Calculated properties

| Formula | Symmetry | Case | measured | Theory | Remark | Calculated smallest direct gap [eV] |
|---|---|---|---|---|---|---|
| SnMgO2 | P21/m, no. 11 | +1% uniaxial strain along [010] | - | DFT (PBEsol) | - | 2.352 |
| CuAuCl2 | R3m, no. 160 | at 1.5 GPa | - | PBEsol+D3(BJ) | - | 0.246 |
| MoSe2 | - | sheet | - | SCAN | - | 1.585 |
| AlGaAsSb | R3m, no. 160 | +2.4% biaxial strain in the (0001) plane | - | DFT-LDA | doubtful: the gap is so narrow that the bands may be crossed or inverted | 0.025 |
| LaBiAl2O6 | Imm2 | - | - | r2SCAN meta-GGA | - | 3.964 |
| WTiLi2O6 | R3, no. 146 | - | - | GW (G₀W₀@PBEsol) | - | 4.683 |
| BC2N | P2221 | +2% uniaxial strain along [001], other dimensions held | - | GW (G₀W₀@PBE) | - | 3.672 |
| TiAl2PbO6 | R32, no. 155 | - | - | DFT (PBE) | - | 1.241 |
| CdS | P63mc, no. 186 | - | CdS (sphalerite, F-43m): band gap = 2.42 eV (298 K) | BLYP+D3 | - | 1.200 |
| SnHfSrPbO6 | Pmmm, no. 47 | - | - | HSE06@PBE | - | 4.594 |
| WMoS2Te2 | P-6m2 | at 2 GPa | - | r²SCAN+rVV10 | doubtful: the gap is so narrow that the bands may be crossed or inverted | 0.270 |
| ZnCd3Se4 | Pm, no. 6 | +2.4% uniaxial strain along [100] | - | DFT-LDA | - | 0.393 |